DFT results

Crystal, Space group, Case, Method, Remark, Result
amorphous InGaZnO4 generated with a cooling rate of 270 K/ps, -, "In atom (bonded to 5 O; to 6 O without the defect; 3.61 Å from the defect) at interstitial H (charge -1; as a hydroxyl; nearest metals Zn at 2.4 Å, Ga at 2.4 Å, Ga at 2.5 Å, In at 2.7 Å and Zn at 2.7 Å)", HSE06 on r²SCAN geometries, "such values missed their lab check, which had only other elements; a learned potential made the glass; the structure isn't a minimum in HSE06; it may ionize in a larger cell; metals trap two of the electrons, and in HSE06 such forms are almost never as stable as charge +1; the sign means little, as η is near 1", quadrupole coupling C_Q of ¹¹⁵In 259 MHz
an adlayer of atomic H on Co/Si-terminated CoSi(100), -, 1.17 nm² cell, RPBE//rev-vdW-DF2, not checked against measurements; lies above a mixture of thinner and denser layers in rev-vdW-DF2, "mean formation energy per adsorbate (2.6 per nm², against H2(g)) -0.11 eV; mean formation energy per adsorbate (5.1 per nm², against H2(g)) -0.11 eV"
amorphous InGaZnO_x (In/Ga/Zn molar ratio 1/2/1), -, "In atom (bonded to 6 O at 2.06 to 2.42 Å), pristine structure from quench run 4", HSE06 on r²SCAN geometries, "such values missed their lab check, which had only other elements; a learned potential made the glass", quadrupole coupling C_Q of ¹¹⁵In 215 MHz
amorphous HfO2 with a surface OH density of 6.7 nm⁻², -, "C atom (bonded to 3 H and N; one of 3 alike) of intact adsorbed NMe3, coverage = 0.84/nm2", r²SCAN ΔSCF on r²SCAN+rVV10 geometries, "its lab check passed, but had no case like this; one small patch, and a learned potential made the glass", "core-level C 1s binding energy (from the vacuum level of the adsorbate-free surface, calibrated to one measured line) 290.36 eV"
WF6 adsorbed on amorphous SiO2 with 4.1 F per nm², -, "coverage 0.69 per nm², intact", r²SCAN+rVV10, "not checked against measurements; one small patch, and a learned potential made the glass; the surface is metastable, as it has a lower form", adsorption energy (negative if bound) -0.51 eV
gas-phase reaction GaMe2(nPr) → GaMe2 + nPr, -, -, PBE0-D3(BJ), -, Ga-C distance to the leaving ligand in the reactant 1.973 Å; total Wiberg-Mayer bond order to the leaving ligand 0.86; relaxed force constant of the bond that breaks 217 N/m; Bader charge on the leaving ligand in the reactant -0.42 e; electronic dissociation energy to unrelaxed fragments 337 kJ/mol
BHBr2/Mo(110), -, -, detailed balance with unit sticking on optB88-vdW//rev-vdW-DF2, "the same calculation in rev-vdW-DF2 missed its lab check on binding energies; some starts fell apart, so it may be short-lived", log10 of the desorption rate constant in s⁻¹ (200 °C) -11.1; log10 of the desorption rate constant in s⁻¹ (300 °C) -6.2; log10 of the desorption rate constant in s⁻¹ (400 °C) -2.8
"aqueous cleavage of the Si-O bond of Si(OH)-O at a corner of the cage Si4O6, whose other corners bear H (a cluster model of SiO2) by OH⁻", -, "3 additional explicit water molecules, 1 M etchant, associative mechanism", ωB97M-V/SMD//B3LYP-D4, this method missed its lab check, electronic energy of the reactant complex relative to the separated reactants -109.1 kJ/mol; electronic energy of the first transition state relative to the separated reactants (Si-O forms and 2 H transfers) -42.4 kJ/mol; electronic energy of the intermediate relative to the separated reactants (adduct) -109.5 kJ/mol; electronic energy of the second transition state relative to the separated reactants (Si-O breaks) -100.1 kJ/mol; electronic energy of the product complex relative to the separated reactants -161.9 kJ/mol
clean α-Al2O3(0001) slab, -, "surface O atom (bonded to 3 Al, and to Mg of the adsorbate; 0.1 Å below the adsorbate-free surface's top heavy atom; one of 3 alike) beside intact adsorbed MgCp2, coverage = 0.73/nm2", r²SCAN ΔSCF on r²SCAN+rVV10 geometries, "its lab check passed, but had no case like this; partly dissociated, with a bond stretched by over 18%", "core-level O 1s binding energy (from the vacuum level of the adsorbate-free surface, calibrated to one measured line) 535.58 eV; core-level O 1s binding-energy shift (relative to the substrate's own line) 0.24 eV; initial-state part of the O 1s shift (relative to the substrate's own line) 0.10 eV; final-state (screening) part of the O 1s shift (relative to the substrate's own line) 0.14 eV"
bilayer of α-In2Se3-type Ga2Se3 (fourfold side down) on α-In2Se3-type Ga2Se3 (fourfold side up) midway between AcBbA BcCaB and AcBbA CaAbC stacking, -, "stacking written from the bottom layer up, anion sites capitalized", r²SCAN+rVV10, not checked against measurements, energy relative to AcBbA BcCaB stacking 15.13 meV per unit cell; interlayer spacing between the facing atomic planes 3.425 Å
"Si dangling bond, Si_3 backbonds, near the SiO2/Si0.75Ge0.25(001) interface with Si0.75Ge0.25 pseudomorphic to Si", -, "0.8 Å into the Si0.75Ge0.25 from interface 2, total charge 0, reaction: Si• + NH3 → Si-NH2 + H", r²SCAN+rVV10, "one path at one site in one model; the bonds that change differ from those named; the released atom ends up bonded, not free; the products have a lower arrangement; not checked against measurements", energy of the final state relative to the neutral dangling bond alone and NH3 in the gas 0.17 eV
Yb-substituted AlN in the rocksalt structure (Yb cation-site fraction 4.17%), -, "zero stress, one Al46Yb2N48 special quasirandom structure (SQS)", LDA, the same calculation in r2SCAN+rVV10 missed its lab check, energy relative to the wurtzite phase 209.7 meV per formula unit
vacancy on the Al sublattice at the Al-terminated (112) facet of D0_22-ordered Al3Hf, -, most stable rearrangement of the surface atoms found with 1×1 periodicity, RPBE, not checked against measurements; its lowest form is Hf vacancy plus Hf on Al's site, "effective formation energy (against the bulk, stoichiometric crystal at 300 °C) 0.86 eV"
clean NiAl(110) surface, -, "surface Al atom (bonded to 6 Ni and 2 Al, and to O of the adsorbate; 0.2 Å above the adsorbate-free surface's top heavy atom) beside intact adsorbed EtOH, coverage = 1.08/nm2", RPBE ΔSCF on r²SCAN+rVV10 geometries, "its lab check passed, but had no case like this; its calibration, in a metal, may not carry over", "core-level Al 2p3/2 binding energy (from the Fermi level, calibrated to one measured line) 72.91 eV"
"(2×2)-O/Ru(0001) (0.25 ML, hcp hollow)", -, "surface O atom (bonded to 3 Ru, and to Al of the adsorbate; 0.2 Å above the adsorbate-free surface's top heavy atom) beside reacted AlMe3 (split into C2H6Al (on O and Ru) and CH3 (on Ru)), coverage = 0.99/nm2", PBEsol ΔSCF on r²SCAN+rVV10 geometries, "its lab check passed, but had no case like this; other products may be lower", "core-level O 1s binding energy (from the Fermi level, calibrated to one measured line) 530.90 eV"
4H-SiC, -, "F–vacancy complex (F_C–V_C), 4H polytype, charge 0, spin 1/2, on the quasi-cubic site of C and the quasi-cubic site of C, about C1 symmetry, nucleus: Si with 4 C at 1.88 to 1.92 Å, 3.11 Å from the atom with the most spin", PBEsol on HSE06 geometries, -, net spin on the atom (in its Voronoi cell) 0.015 electrons
initially clean InP(110) after adsorption of 2.7 H atoms per nm², -, "removal of one surface atom as PH3(g), cell area 1.47 nm²", RPBE//r²SCAN+rVV10, not checked against measurements; an upper bound, "removal energy (at the easiest site found, with any ligands taken from the surface) 0.36 eV"
substitutional titanium (Ti_Ga) with additional hydrogen near the a-HfO2/a-InGa3Zn2O8 heterointerface, -, 3.0 Å into the a-InGa3Zn2O8 from interface 1, r2SCAN, one site in one model; shallow levels aren't counted; includes a wider rearrangement of the stack, stable charge across the gap of amorphous InGa3Zn2O8 2 e
amorphous Ga-Zn mixed oxide with a molar Ga-to-Zn ratio of 1:5, -, "O atom (neighbours Zn at 1.98 Å (which has 4 O), Zn at 2.04 Å (3 O), Zn at 2.06 Å (4 O), Zn at 2.09 Å (4 O); 3.1 Å from the defect) at an O vacancy holding one H (charge 0; as H on metal; the missing O was bonded to 2 Ga and 1 Zn; nearest metals Ga at 1.9 Å, Ga at 2.0 Å, Ga at 2.5 Å, Zn at 2.5 Å and Zn at 3.1 Å)", LAK on r²SCAN geometries, not checked against measurements; a learned potential made the glass; this form is never the stable one in HSE06, isotropic ¹⁷O hyperfine coupling -98.0 MHz; principal ¹⁷O hyperfine value (smallest in size) -73.0 MHz; principal ¹⁷O hyperfine value (middle in size) -75.0 MHz; principal ¹⁷O hyperfine value (largest in size) -146 MHz
fcc Rh(111)/O (7.1 atoms/nm²)/fcc Rh(111) interface, -, "from bottom to top, no twist between close-packed directions, aligned leads", r2SCAN, an idealized interface; a lower structure may exist, mean Bader charge of the interlayer's O atoms -0.78 e; shortest O-Rh distance 1.92 Å
a free-standing (111) film of 5 cation layers cut from polar orthorhombic (Pca21) ZrO2, -, "polar axis c, with 1 H2O taken up on each face per 46 Å² cell", r²SCAN+rVV10, not checked against measurements; it may have no barrier to the lower form; only metastable, effective coordination number in cation layer 1 (counted from the polarization's positive face) 5.8; effective coordination number in cation layer 2 (counted from the polarization's positive face) 6.6; effective coordination number in cation layer 3 (counted from the polarization's positive face) 6.5; effective coordination number in cation layer 4 (counted from the polarization's positive face) 6.4; effective coordination number in cation layer 5 (counted from the polarization's positive face) 5.9
the gas-phase dissociative ionization e⁻ + Nb(NH2)5 → Nb(NH2)4⁺ + NH2 + 2 e⁻, -, -, B2GP-PLYP-D3(BJ)//ωB97X-D3(BJ), not checked against measurements, thermochemical threshold energy at 0 K 8.39 eV
"HfCp(NMe2)3 adsorbed on amorphous Si2N2O with 1.7 NH2, 3.4 OH and 3.4 NH per nm²", -, "not dissociated, surface concentration 0.85E14 cm-2", r²SCAN+rVV10, "one small patch, and a learned potential made the glass; the surface is metastable, as it has a lower form", "shortest hydrogen bond (N-H···N, from the surface's H to the acceptor) 2.38 Å; largest change in Hf-C bond length on adsorption 0.036 Å; largest change in C-N bond length on adsorption -0.011 Å"
complexation reaction [CrO2(O2)(H2O)] + H2O2 ⇌ [CrO(O2)2(H2O)] + H2O in aqueous medium, -, "ligand, in any protonation state: peroxide", ωB97M-V/SMD//B3LYP-D4 with 12 explicit outer waters plus a DLPNO-CCSD(T) correction found without them, "not checked against measurements, and ωB97M-V/SMD's mean absolute error on binding constants is 1.8 log units; a large T1 diagnostic", log10 of the equilibrium constant at 25 °C 3.2
the reaction CH2C* → CHC* + H* on Cu(111), -, -, RPBE//rev-vdW-DF2, not checked against measurements, reaction energy (each species adsorbed separately) 0.51 eV
gas-phase ion-pair formation e⁻ + Se(OH)(OEt) → Se(OH)⁻ + OEt⁺ (rearranged) + e⁻, -, -, CCSD(T)//ωB97X-D3(BJ), not checked against measurements, thermochemical threshold energy at 0 K 7.06 eV
Ir(111) surface with a 1/4 ML (2×2) oxygen overlayer in fcc hollow sites, -, "Mo atom (bonded to 2 O and 2 Cl, and to O of the surface) of intact adsorbed MoO2Cl2, coverage = 0.98/nm2", r²SCAN ΔSCF on r²SCAN+rVV10 geometries, "its lab check passed, but had no case like this; its calibration, in a metal, may not carry over; a bond of the surface opens; less sure for a transition metal in a compound", "core-level Mo 3d5/2 binding energy (from the Fermi level, calibrated to one measured line) 230.22 eV"
dissociation of adsorbed AlBrI2 into adsorbed AlBrI and an adsorbed I atom on Al-terminated γ-TiAl(110), -, -, rev-vdW-DF2, the saddle is mainly another motion than the bond's breaking, Al-I distance in the transition state (breaking bond) 2.83 Å; magnitude of the transition state's imaginary frequency (rigid slab) 6 cm-1; net Bader charge on the adsorbate in the transition state -1.23 e; zero-point correction to the forward barrier 0.00 eV
gas-phase reaction AlMe2(OtBu) → AlMe2(OH) + Me2C=CH2, -, -, transition-state theory on ωB97M(2)//PBE0-D3(BJ), not checked against measurements, log10 of the high-pressure rate constant in s⁻¹ (200 °C) -14.8; log10 of the high-pressure rate constant in s⁻¹ (300 °C) -9.8; log10 of the high-pressure rate constant in s⁻¹ (400 °C) -6.3
gaseous GeMe3(NEtMe), -, name: (ethylmethylamino)trimethylgermane, binary-encounter-Bethe (BEB) theory on Hartree-Fock orbitals with an ωB97M-V threshold, not checked against measurements, "electron-impact ionization rate coefficient (Maxwellian electrons, kT = 2 eV) 6.9e-16 m³/s; electron-impact ionization rate coefficient (Maxwellian electrons, kT = 3 eV) 4.7e-15 m³/s; electron-impact ionization rate coefficient (Maxwellian electrons, kT = 5 eV) 2.9e-14 m³/s; electron-impact ionization rate coefficient (Maxwellian electrons, kT = 10 eV) 1.5e-13 m³/s"
"amorphous MoO3, OH coverage 4.1 nm⁻² (native MoOx model)", -, "reaction O-H* + HfCl4 → O-HfCl3* + HCl at a full inhibitor layer of (dimethylamino)trimethylsilane (bound by SiMe3(NMe2) + H* → SiC3H9* + C2H7N; 2.7 per nm²), less one molecule per cell,, supercell area of 1.46 nm²", rev-vdW-DF2//r²SCAN+rVV10, "not checked against measurements; a surface atom is drawn up, over an unknown barrier; one patch of a glass that a learned potential made", reaction energy (from the separated reactants to the adsorbed products) -0.46 eV; reaction energy (from the separated reactants to the separated products) -0.16 eV
rutile SnO2, P42/mnm, "Ni on Sn's site, charge 0", r2SCAN, "such values missed their lab check, which had only other elements", initial-state Sn 3d binding-energy shift from the perfect crystal (mean over 2 atoms 3.1 Å from the defect's centre) -0.01 eV; initial-state Sn 3d binding-energy shift from the perfect crystal (mean over 3 atoms 3.7 Å from the defect's centre) 0.01 eV; initial-state Sn 3d binding-energy shift from the perfect crystal (one atom 4.8 Å from the defect's centre) -0.03 eV